Computed values

omega-tungsten diboride by WC -> density of states within about 0.4 eV of the Fermi level 0.266 states/eV per atom
TaW3S2Se6 in P3m1, #156, point defect Bi_S (site 2 of 2), 1 in 6 by r2SCAN+D3(BJ) -> density of states within about 0.4 eV of the Fermi level 0.314 states/eV per atom
Fe2PtNi in I4/mmm, #139, point defect Ru_Fe, 1 in 16 by HSE (remark: doubtful: the cells may be in different spin or electronic states, so their differences needn't come from the stated change) -> density of states within about 0.4 eV of the Fermi level 0.333 states/eV per atom, spin polarisation near the Fermi level -35.51 %, largest spin moment on one atom 3.423 μB
Pt2Ni6Ge3Si5 in Pm, #6 by HSE -> density of states within about 0.4 eV of the Fermi level 0.239 states/eV per atom